Computed values

r2SCAN+rVV10 gives Ca6PtTe2 [P-62m] an E$_f$ of -1.02 eV/atom.
r²SCAN predicts that AgPd$_{12}$La$_4$ [Im$\bar{3}$m] has an E$_f$ of -0.76 eV/atom.
r²SCAN predicts that EuYbCu2Sb2 [P-3m1] has an E$_f$ of -0.81 eV/atom.
r²SCAN predicts that Cu6TiVSe8 [P-4m2] has an E$_f$ of -0.61 eV/atom.
r2SCAN+U predicts that TiBaKF$_6$ [C2/c] has an E$_f$ of -3.70 eV/atom.
r2SCAN+rVV10 predicts that YGdPBr$_2$ [P3m1] has an E$_f$ of -2.01 eV/atom.
r²SCAN gives NbTa$_5$ [Cmmm] an E$_f$ of 0.00 eV/atom.
r²SCAN predicts that AgYF$_4$ [I4$_1$/amd] has an E$_f$ of -3.34 eV/atom.
r²SCAN predicts that MgPd3Al6 [P21/m] has an E$_f$ of -0.55 eV/atom.
r²SCAN gives NbRaF$_6$ [C2/m] an E$_f$ of -3.65 eV/atom.
r²SCAN predicts that Nb3Al3N [Fd-3m] has an E$_f$ of -0.72 eV/atom.
r2SCAN+rVV10 predicts that Mg$_2$LiKBr$_6$ [C2/c] has an E$_f$ of -1.69 eV/atom.